First-principles data

## solid solution of 50 mol% ZnTe in CdTe, P-doped at a level of 10^17.3 cm⁻³, after growth at 600 °C with anion share 0.1
Our DFT code (r²SCAN) results
remark: an upper limit
log10 of the compensating charge density in e/cm³: 12

## BP with 40% BAs, doped with 10^18.5 cm⁻³ Be, grown at 900 °C with anion share 0 and 10^−3 bar of hydrogen, annealed at 575 °C
VASP (PBEsol with hybrid band edges) results
remark: an upper limit
log10 of the compensating charge density in e/cm³: 12

## MoTe2, doped with 10^19 cm⁻³ Nb, grown at 700 °C with anion share 0.7
Our DFT code (r²SCAN) results
remark: an upper limit
log10 of the compensating charge density in e/cm³: 12

## MoS2 with 10^20.67 niobium dopant atoms per cubic centimetre, synthesized at 1100 °C with the anion share set to 0.85
VASP (PBEsol) results
remark: an upper limit
log10 of the compensating charge density in e/cm³: 12

## synthetic diamond (C) grown at 1700 °C and containing boron impurities at 10^19.5 per cm³
HSE06 (33% exact exchange in cubic BN) defect energies in mass action results
remark: an upper limit
log10 of the compensating charge density in e/cm³: 12

## nitrogen-doped MgTe containing 17 mol% ZnTe, with a dopant concentration of 10^15.8 cm⁻³, after growth in 10^0 bar of hydrogen at 700 °C and anion share 0.7 followed by annealing at 600 °C
VASP (PBEsol) results
remark: an upper limit
log10 of the compensating charge density in e/cm³: 12

## Cu2O with 10^15 nitrogen dopant atoms per cubic centimetre, synthesized at 600 °C with the anion share set to 1
HSE06 defect energies with PBEsol corrections results
remark: an upper limit
log10 of the compensating charge density in e/cm³: 12

## Al-doped Si (10^19 cm⁻³) grown at 1100 °C
Our DFT code (r²SCAN) results
remark: an upper limit
log10 of the compensating charge density in e/cm³: 12

## crystal of CuGaO2 grown at anion share 0.5, copper share 1 and a temperature of 570 °C, with magnesium doping of 10^18 per cm³
VASP (PBEsol with hybrid band edges) results
log10 of the compensating charge density in e/cm³: 15.52

## gallium-doped germanium with a dopant concentration of 10^20.29 cm⁻³, grown at 850 °C under a hydrogen partial pressure of 10^−1.5 bar and subsequently annealed at 650 °C
HSE (25% exact exchange in Si, 33% in Ge) defect energies with mass action results
remark: an upper limit
log10 of the compensating charge density in e/cm³: 12

## 4H-SiC, doped with 10^17.9 cm⁻³ Al, grown at 1200 °C with anion share 1 and 10^−1 bar of hydrogen
VASP (PBEsol) results
remark: hydrogen from H2 or its compound with the anion, whichever gives it the lower chemical potential; an upper limit
log10 of the compensating charge density in e/cm³: 12

## crystal of CuGaS2 grown at anion share 1, copper share 1 and a temperature of 920 °C, with zinc doping of 10^15 per cm³
HSE (33% exact exchange) defect energies with mass action results
log10 of the compensating charge density in e/cm³: 17.23
chemical-potential supersaturation: -1.36 eV

## SnSe, doped with 10^19.45 cm⁻³ Na, grown at 200 °C with anion share 1
VASP (PBEsol) results
remark: an upper limit
log10 of the compensating charge density in e/cm³: 12

## ZnO grown in a hydrogen ambient (10^0 bar, 850 °C, anion share 0.9) with Li at a doping level of 10^15 cm⁻³ and given a post-growth anneal at 850 °C
Our DFT code (r²SCAN) results
remark: hydrogen from H2 or its compound with the anion, whichever gives it the lower chemical potential; an upper limit
log10 of the compensating charge density in e/cm³: 12

## carbon-doped GaP with a dopant concentration of 10^15.6 cm⁻³, annealed at 475 °C after growth at 1000 °C, an anion share of 0.5 and a hydrogen pressure of 10^−1 bar
Our DFT code (r²SCAN) results
remark: an upper limit
log10 of the compensating charge density in e/cm³: 12

## BAs with 10^18 beryllium dopant atoms per cubic centimetre, synthesized at 900 °C with the anion share set to 1
VASP (PBEsol with hybrid band edges) results
remark: an upper limit
log10 of the compensating charge density in e/cm³: 12

## GeSi alloy (Si content: 45%, Ga concentration: 10^17.8/cm³, growth: 600 °C in 10^−1 bar hydrogen, post-growth anneal: 300 °C)
Our DFT code (r²SCAN) results
remark: an upper limit
log10 of the compensating charge density in e/cm³: 12

## crystal of CuAlO2 grown at anion share 1, copper share 0.5 and a temperature of 1100 °C, with magnesium doping of 10^15 per cm³
VASP (PBEsol) results
log10 of the compensating charge density in e/cm³: 16.72
chemical-potential supersaturation: -2.10 eV

## GaAs with 10^15.4 beryllium dopant atoms per cubic centimetre, synthesized at 480 °C with the anion share set to 0.8
VASP (PBEsol) results
remark: an upper limit
log10 of the compensating charge density in e/cm³: 12

## Si, doped with 10^20.04 cm⁻³ B, grown at 700 °C
Our DFT code (r²SCAN) results
remark: an upper limit
log10 of the compensating charge density in e/cm³: 12

## SnO, doped with 10^17 cm⁻³ Li, grown at 400 °C with anion share 1
Our DFT code (r²SCAN) results
remark: an upper limit
log10 of the compensating charge density in e/cm³: 12

## solid solution of 20 mol% GaSb in GaAs, Be-doped at a level of 10^18.16 cm⁻³, after growth at 400 °C with anion share 0.55
HSE (33% exact exchange) defect energies in mass action results
remark: an upper limit
log10 of the compensating charge density in e/cm³: 12

## WSe2 with 10^20.3 niobium dopant atoms per cubic centimetre, synthesized at 950 °C with the anion share set to 0.7
VASP (PBEsol with hybrid band edges) results
remark: an upper limit
log10 of the compensating charge density in e/cm³: 12

## SiGe alloy (Ge fraction: 5%, dopant: Al, doping level: 10^16.1/cm³, growth temperature: 700 °C)
VASP (PBEsol) results
remark: an upper limit
log10 of the compensating charge density in e/cm³: 12

## Si with 5% Ge, doped with 10^20.3 cm⁻³ B, grown at 650 °C with 10^−1 bar of hydrogen, annealed at 300 °C
Our DFT code (r²SCAN) results
remark: an upper limit
log10 of the compensating charge density in e/cm³: 12

## phosphorus-doped ZnTe containing 10 mol% CdTe, with a dopant concentration of 10^17.05 cm⁻³, after growth in 10^0 bar of hydrogen at 750 °C and anion share 0.4 followed by annealing at 400 °C
Our DFT code (r²SCAN) results
remark: an upper limit
log10 of the compensating charge density in e/cm³: 12

## GaAs with 50% GaP, doped with 10^17.45 cm⁻³ Zn, grown at 550 °C with anion share 0.57 and 10^−1 bar of hydrogen, annealed at 550 °C
Our DFT code (r²SCAN) results
remark: an upper limit
log10 of the compensating charge density in e/cm³: 12

## beryllium-doped GaP containing 20 mol% AlP, with a dopant concentration of 10^17.85 cm⁻³, after growth in 10^−1 bar of hydrogen at 850 °C and anion share 0.45 followed by annealing at 550 °C
VASP (PBEsol) results
remark: an upper limit
log10 of the compensating charge density in e/cm³: 12

## WSe2 with 10^18 arsenic dopant atoms per cubic centimetre, synthesized at 600 °C with the anion share set to 0.5
VASP (PBEsol) results
remark: an upper limit
log10 of the compensating charge density in e/cm³: 12

## Ge with 40% Si, doped with 10^17.2 cm⁻³ Ga, grown at 900 °C
VASP (PBEsol with hybrid band edges) results
remark: an upper limit
log10 of the compensating charge density in e/cm³: 12

## solid solution of 45 mol% AlAs in AlSb, Be-doped at a level of 10^17.4 cm⁻³, after growth at 900 °C with anion share 0.25
HSE (33% exact exchange) defect energies in mass action results
remark: an upper limit
log10 of the compensating charge density in e/cm³: 12

## WS2 grown in a hydrogen ambient (10^−3.5 bar, 1050 °C, anion share 0.6) with Nb at a doping level of 10^20.32 cm⁻³ and given a post-growth anneal at 600 °C
Our DFT code (r²SCAN) results
remark: hydrogen from H2 or its compound with the anion, whichever gives it the lower chemical potential; an upper limit
log10 of the compensating charge density in e/cm³: 12